Computed values

Calculations on CsK$_3$H$_4$O$_4$ (P1) with DFT-LDA (remark: doubtful) yield a hole mass (harmonic mean over directions) of 2.679 m_e.
With r2SCAN meta-GGA, we obtain for V$_5$RhSi$_2$ (P$\bar{4}$m2) a phonon-limited resistivity at 300 K of 43.3 μΩ cm.
Calculations on Sr$_2$HfZrO$_6$ (Cm) with r2SCAN meta-GGA yield a highest zone-centre vibration of the computed cell of 659.2 cm⁻¹ and an energy of mixing from SrZrO3 and SrHfO3 in the C2/m structure of 0.231 meV/atom.
With r2SCAN meta-GGA, we obtain for Ba$_2$Cd$_4$P$_2$SbAs (I4mm) an electron effective mass of 0.20 electron masses.
With HSE06 hybrid DFT, we obtain for YGaCO (R$\bar{3}$m) (remark: without LO-TO splitting) a highest zone-center phonon of 671 cm⁻¹.
Calculations on RbBiS$_2$ (R$\bar{3}$m) with PET-OMat-S (machine-learned potential) yield a formation energy of -0.77 eV per atom.
Calculations on ordered Hg$_{0.6}$Zn$_{0.4}$S (R3m) with r2SCAN meta-GGA (remark: without LO-TO splitting) yield a highest zone-center phonon of 333 cm⁻¹.
With r2SCAN+D3(BJ), we obtain for HfSnS2Te2 (P3m1) (+3% uniaxial strain along [11-20], other dimensions held) (remark: without LO-TO splitting) a highest zone-center phonon of 291 cm⁻¹.
Calculations on HfNbWC2 (R3m) with HSEsol yield a volume of 12.7 Å³ per atom.
With DFT (PBEsol), we obtain for LaNbAl$_4$ (F$\bar{4}$3m) (at the lattice parameters of ScNbAl$_4$) a lowest optical phonon at the zone centre (negative if imaginary) of 126.7 cm⁻¹.
Calculations on cadmium metastannate (R3c) with BEEF-vdW yield a formation energy of -1.44 eV per atom.
With DFT (PBEsol), we obtain for Ba$_2$AuAlO$_4$ (P4/mmm) a formation energy of -2.42 eV per atom.
With GFN1-xTB (tight binding), we obtain for B$_4$NP$_2$As (Cm) a lowest optical phonon at the zone centre (negative if imaginary) of 149.2 cm⁻¹.
With r2SCAN meta-GGA, we obtain for Cd4SSe2Te (P4/mmm) a density of 6.710 g/cm³, a mean distance to the nearest neighbour of 2.744 Å, a lattice constant a of 4.072 Å, a lattice constant c of 11.45 Å and a mean distance from the Cd site to its 6 nearest neighbours of 2.875 Å.
With DFT-LDA, we obtain for cobalt monoboride (P$\bar{6}$m2) (at the lattice parameters of RuB) a lowest optical phonon at the zone centre (negative if imaginary) of 339.3 cm⁻¹.
With DFT (PBEsol), we obtain for LaPtPdAu (Pmmm) a phonon-limited resistivity at 300 K of 12.8 μΩ cm.